First-principles data

| Compound | Space group | Functional | Remark | Result | lab value |
|---|---|---|---|---|---|
| hexagonal Be(101̄1)/tetragonal SrCu₂O₂(100) interface | - | r2SCAN+rVV10 with HSE06 band edges | this method failed a lab check: a barrier's change between two metals on one substrate | electron Schottky barrier 2.16 eV; hole Schottky barrier 0.929 eV | - |
| Au/amorphous HfSiO₄ interface | - | r2SCAN with HSE06 band edges | a learned potential made the glass; doubtful | hole Schottky barrier 3.78 eV | - |
| calcite-structured CaCO₃(101̄4)/Ru(0001) interface | - | r2SCAN+rVV10 | - | interface distance d_int 2.23 Å | - |
| Si/Si0.03125Ge0.96875 on Si(001) | - | HSE06 + SOC | - | conduction band offset E_c(Si₀.₀₃₁₂₅Ge₀.₉₆₈₇₅) − E_c(Si) 0.375 eV; valence band offset E_v(Si) − E_v(Si₀.₀₃₁₂₅Ge₀.₉₆₈₇₅) -1.02 eV; calculated energy gap of Si 1.12 eV; calculated energy gap of Si₀.₀₃₁₂₅Ge₀.₉₆₈₇₅ 0.483 eV | - |
| hexagonal BN(0001)/cubic BeS(111)B | - | r2SCAN+rVV10 | - | work per unit area to separate the interface into two free surfaces 0.451 J m⁻²; minimum distance across the interface d_min 1.93 Å; interface dipole Δ -1.90 eV | - |
| Fm-3m BaSe(100) on Cmce KO(010) | - | r2SCAN+rVV10 with HSE06 band edges | - | valence band offset E_v(BaSe) − E_v(KO) 0.284 eV; conduction band offset E_c(BaSe) − E_c(KO) -1.29 eV | - |
| orthorhombic CoB(210)/hexagonal NbAu₂(112̄0) | - | r2SCAN+rVV10 | - | work per unit area to separate the interface into two free surfaces 3.96 J m⁻²; minimum distance across the interface d_min 2.15 Å; CPD 0.230 eV | - |
| InSe(0001) (P6̄m2)/trigonal CaMg₂N₂(0001) | - | r2SCAN+rVV10 | - | work per unit area to separate the interface into two free surfaces 0.410 J m⁻²; minimum distance across the interface d_min 2.95 Å; interface dipole Δ 1.12 eV | - |
| rhombohedral Ti₂O₃(011̄2)/orthorhombic IrGe(001) | - | r2SCAN+rVV10 | - | work per unit area to separate the interface into two free surfaces 1.39 J m⁻²; minimum distance across the interface d_min 1.98 Å; CPD -1.75 eV | - |
| FeGe₃Mn₄ | #162 | r²SCAN | - | shear modulus G 60 GPa; elastic modulus 152 GPa | - |
| cubic HoTl(110)/hexagonal Ru(0001), lattice match 4 | - | r2SCAN+rVV10 | - | work per unit area to separate the interface into two free surfaces 3.45 J m⁻²; minimum distance across the interface d_min 2.59 Å; CPD -1.35 eV | - |
| NiAs on GaAs(110) | - | r2SCAN with HSE06 band edges | this method failed a lab check: a barrier's change between two contacts on one III–V crystal; this method failed a lab check: a barrier's change between two nitrides or other such compounds on Si or Ge | electron Schottky barrier 0.613 eV; hole Schottky barrier 0.612 eV | NiAs on GaAs: Schottky barrier for electrons = 0.73 eV (n-type) |
| R-3m NaYS2(10-14) on F-43m GaAs(110), fit 4 | - | r2SCAN+rVV10 with HSE06 band edges | - | valence band offset E_v(NaYS₂) − E_v(GaAs) -1.50 eV; conduction band offset E_c(NaYS₂) − E_c(GaAs) 0.379 eV | - |
| cubic GaN(110)/t-HfO₂(100) | - | r2SCAN+rVV10 | - | work per unit area to separate the interface into two free surfaces 1.73 J m⁻²; minimum distance across the interface d_min 1.89 Å; interface dipole Δ 0.984 eV | - |
| P63/mmc CuAlO2(11-20) on Pmc21 ScAlN2(100) [wurtzite (11-20)] | - | r2SCAN+rVV10 | - | work per unit area to separate the interface into two free surfaces 2.44 J m⁻²; minimum distance across the interface d_min 1.85 Å; interface dipole Δ 1.72 eV | - |
| rhombohedral CaCN₂(011̄2)/SiO₂(001) (P4₁2₁2) | - | r2SCAN+rVV10 | - | minimum distance across the interface d_min 1.75 Å; interface dipole Δ -3.22 eV | - |